Calculated properties

r2SCAN+rVV10 gives monolayer SnO supported on TaC (100) an energy per unit area to separate the interface into unrelaxed slabs of 0.715 J/m^2, an interfacial separation d_int of 2.984 Å, a contact work function of 3.624 eV and an E_vac(with sheet) − E_vac(without sheet) of -0.179 eV.

HSE06 with spin–orbit coupling predicts that an In0.1875Al0.8125As0.1875Sb0.8125/Al0.5625In0.4375Sb heterostructure, (001) orientation, at the in-plane lattice constant of In0.1875Ga0.8125Sb has a conduction band offset Ec(In0.4375Al0.5625Sb) − Ec(In0.1875Al0.8125As0.1875Sb0.8125) of 0.027 eV, a valence band offset Ev(In0.1875Al0.8125As0.1875Sb0.8125) − Ev(In0.4375Al0.5625Sb) of -0.243 eV, a calculated energy gap of In0.1875Al0.8125As0.1875Sb0.8125 of 1.397 eV and a calculated energy gap of Al0.5625In0.4375Sb of 1.181 eV.